DFT results

DFT-PBE gives lithium substituting for zinc in sphalerite zinc selenide (1/16 substitution) a substitution energy of 0.1 eV.
DFT (LDA) gives Fe substituting for Ni (site 2 of 2) in CoNi3Si8 (Pmmm) (1 in 6) a substitution energy of -0.6 eV.
AM05 gives lithium substituting for mercury in Zn2HgSeTe2 (I-4m2, no. 119) (1/5 substitution) (remark: doubtful: it includes the strain energy of another functional's geometry) a substitution energy of -0.8 eV.
DFT-r2SCAN gives bismuth substituting for sulfur (site 4 of 5) in 15R-zinc sulfide (1/20 substitution) a substitution energy of 4.0 eV.
DFT-PBEsol gives Fe substituting for Ti in Ba2ZrTiO6 (Fm-3m) (1 in 4) a substitution energy of 6.5 eV.
PW91 predicts that selenium substituting for arsenic in cubic boron arsenide (1/16 substitution) (remark: doubtful: it includes the strain energy of another functional's geometry) has a substitution energy of 2.0 eV.
PBE+D3(BJ) predicts that selenium substituting for iodine (site 1 of 2) in beta-bismuth monoiodide (C2/m, no. 12) (1/12 substitution) (remark: doubtful) has a substitution energy of 1.0 eV.
DFT-PBE gives nitrogen substituting for oxygen in HfSiO (P4/nmm, no. 129) (1/8 substitution) (remark: doubtful: it includes the strain energy of another functional's geometry) a substitution energy of 1.7 eV.
MACE-MPA-0 (machine-learned potential) predicts that molybdenum substituting for tungsten in tetragonal tungsten disilicide (I4/mmm, no. 139) (-1.2% (001) epitaxial strain, dopant fraction 1/9) has a substitution energy of -0.4 eV.
r2SCAN+D3(BJ) gives phosphorus substituting for tellurium (site 8 of 8) in WMo2SnTe8 (Pm, no. 6) (1/16 substitution) a substitution energy of 0.4 eV.
DFT-PBE predicts that tin substituting for aluminum in In2GaAlO6 (R3, no. 146) (1/4 substitution) has a substitution energy of 4.3 eV.
DFT-PBEsol predicts that aluminum substituting for silicon in a sheet of Si2CO2 (1/8 substitution) has a substitution energy of 1.2 eV.
MACE-MPA-0+D3(BJ) (machine-learned potential) gives silicon substituting for germanium (10-fold site) in MgAu2TiGe2 (R3m, no. 160) (1/8 substitution) a substitution energy of 0.0 eV.
PET-MAD-S 1.6 (machine-learned potential) predicts that Si substituting for P in Ga3NPAs (P3m1) (1 in 4) has a substitution energy of 1.9 eV.
PBE+D3 predicts that Zn substituting for Li (11-fold site) in Li2Si (R-3m) (1 in 16) has a substitution energy of 0.2 eV.
DFT-PBEsol gives iron substituting for platinum in α-diplatinum silicide (1/16 substitution) a substitution energy of 0.6 eV.